Ni<sub>3</sub>Zn<sub>5</sub> in Cmmm by r2SCAN+DMFT at 600 K with a fixed double counting, paramagnetic, with an assumed rate for phonons (remark: with mostly assumed scattering) → DMFT resistivity at 600 K 18 μΩ·cm
Zr2Mn3Ni in P63/mmc, double counting: fixed, bands: r2scan, kelvin: 600 by r2SCAN+DMFT at 600 K with a fixed double counting, paramagnetic, with an assumed rate for phonons → DMFT resistivity at 600 K 113 μΩ·cm
Mn<sub>7</sub>Fe in Fm-3m by r2SCAN+DMFT at 600 K with a fixed double counting, paramagnetic, with an assumed rate for phonons → DMFT resistivity at 600 K 110 μΩ·cm, DMFT Seebeck coefficient at 600 K 1 uV/K
Fe<sub>5</sub>Ga<sub>3</sub> in I4/mmm by r2SCAN+DMFT at 600 K with a fixed double counting, paramagnetic, with an assumed rate for phonons → DMFT resistivity at 600 K 137 μΩ·cm, DMFT Seebeck coefficient at 600 K 6.8 uV/K
Fe5GaAl2 in I4/mmm by r2SCAN+DMFT at 600 K with a fixed double counting, paramagnetic, with an assumed rate for phonons → DMFT resistivity at 600 K 121 μΩ·cm, paramagnetic-state thermoelectric power at 600 K from dynamical mean-field theory 21 uV/K
Mn<sub>2</sub>FeAl<sub>3</sub> in P4/mmm by r2SCAN+DMFT at 600 K with a fixed double counting, paramagnetic, with an assumed rate for phonons → DMFT resistivity at 600 K 125 μΩ·cm, DMFT Seebeck coefficient at 600 K 1.7 uV/K
MnCo<sub>4</sub>Ga<sub>5</sub> in P4/mmm by r2SCAN+DMFT at 600 K with a fixed double counting, paramagnetic, with an assumed rate for phonons → DMFT resistivity at 600 K 123 μΩ·cm
Mn3Co20B6 in Fm-3m by r2SCAN+DMFT at 600 K with a fixed double counting, paramagnetic, with an assumed rate for phonons → DMFT resistivity at 600 K 90 μΩ·cm, DMFT Seebeck coefficient at 600 K -1 uV/K
full-Heusler Co<sub>2</sub>MnAl, double counting: fixed, bands: r2scan, kelvin: 600 by r2SCAN+DMFT at 600 K with a fixed double counting, paramagnetic, with an assumed rate for phonons → DMFT resistivity at 600 K 178 μΩ·cm, DMFT Seebeck coefficient at 600 K 6.7 uV/K
RuSb<sub>2</sub>O<sub>6</sub> in P4<sub>2</sub>/mnm by r2SCAN+DMFT at 600 K, paramagnetic, with an assumed rate for phonons (remark: with mostly assumed scattering) → DMFT resistivity at 600 K 712 μΩ·cm, DMFT Seebeck coefficient at 600 K -104.1 uV/K
Ca<sub>2</sub>HoBiMn<sub>4</sub>O<sub>12</sub> in Pm by PBEsol+DMFT at 600 K, paramagnetic, with an assumed rate for phonons → DMFT resistivity at 600 K 550 μΩ·cm, DMFT Seebeck coefficient at 600 K -16 uV/K
TbFe6Ge6 in Immm by r2SCAN+DMFT at 600 K with a fixed double counting, paramagnetic, with an assumed rate for phonons → DMFT resistivity at 600 K 114 μΩ·cm
L12 Fe3Ni in Pm-3m, double counting: fixed, bands: r2scan, kelvin: 600 by r2SCAN+DMFT at 600 K with a fixed double counting, paramagnetic, with an assumed rate for phonons → DMFT resistivity at 600 K 62.7 μΩ·cm
Tb<sub>2</sub>Fe<sub>3</sub>Al in P2<sub>1</sub>, double counting: fixed, bands: r2scan, kelvin: 600 by r2SCAN+DMFT at 600 K with a fixed double counting, paramagnetic, with an assumed rate for phonons → DMFT resistivity at 600 K 171 μΩ·cm
Fe<sub>6</sub>Si<sub>2</sub>B in P-62m by r2SCAN+DMFT at 600 K with a fixed double counting, paramagnetic, with an assumed rate for phonons → DMFT resistivity at 600 K 116 μΩ·cm
DyRu2B in #62 by r2SCAN+DMFT at 600 K with a fixed double counting, paramagnetic, with an assumed rate for phonons (remark: with mostly assumed scattering) → DMFT resistivity at 600 K 129 μΩ·cm, DMFT Seebeck coefficient at 600 K -2 uV/K
Mn<sub>8</sub>Co in I4/mmm by r2SCAN+DMFT at 600 K with a fixed double counting, paramagnetic, with an assumed rate for phonons → DMFT resistivity at 600 K 123 μΩ·cm, paramagnetic-state thermoelectric power at 600 K from dynamical mean-field theory -7 uV/K
Heusler Co<sub>2</sub>FeGe in Fm-3m, double counting: fixed, bands: r2scan, kelvin: 600 by r2SCAN+DMFT at 600 K with a fixed double counting, paramagnetic, with an assumed rate for phonons → DMFT resistivity at 600 K 161 μΩ·cm, paramagnetic-state thermoelectric power at 600 K from dynamical mean-field theory -41 uV/K
MnGa<sub>4</sub> in Im-3m by r2SCAN+DMFT at 600 K with a fixed double counting, paramagnetic, with an assumed rate for phonons (remark: with mostly assumed scattering) → DMFT resistivity at 600 K 82 μΩ·cm
Y<sub>2</sub>Co<sub>3</sub>Ge<sub>5</sub> in Ibam by r2SCAN+DMFT at 600 K with a fixed double counting, paramagnetic, with an assumed rate for phonons (remark: with mostly assumed scattering) → DMFT resistivity at 600 K 86 μΩ·cm, paramagnetic-state thermoelectric power at 600 K from dynamical mean-field theory -17 uV/K
Fe<sub>2</sub>Ni<sub>9</sub>Sb in P4/mmm by r2SCAN+DMFT at 600 K with a fixed double counting, paramagnetic, with an assumed rate for phonons → DMFT resistivity at 600 K 110 μΩ·cm, DMFT Seebeck coefficient at 600 K 9.7 uV/K
SnV<sub>2</sub>O<sub>6</sub> in P-31m by r2SCAN+DMFT at 600 K, paramagnetic, with an assumed rate for phonons → DMFT resistivity at 600 K 366 μΩ·cm
AlTi<sub>3</sub>N<sub>2</sub> MAX phase by r2SCAN+DMFT at 600 K, paramagnetic, with an assumed rate for phonons (remark: with mostly assumed scattering) → DMFT resistivity at 600 K 96 μΩ·cm, DMFT Seebeck coefficient at 600 K 7.3 uV/K
hexagonal Fe<sub>7</sub>C<sub>3</sub> by r2SCAN+DMFT at 600 K with a fixed double counting, paramagnetic, with an assumed rate for phonons → DMFT resistivity at 600 K 89 μΩ·cm